At the PBE level, orthorhombic Sn3Pb3Si2 (Pmm2) (pressurized to 0.5 GPa) shows an electronic density of states near the Fermi level (within about 0.2 eV) of 0.178 states/eV per atom.
At the LDA level, rhombohedral V2WNb2C5 (R-3m) shows an electronic density of states near the Fermi level (within about 0.2 eV) of 0.517 states/eV per atom.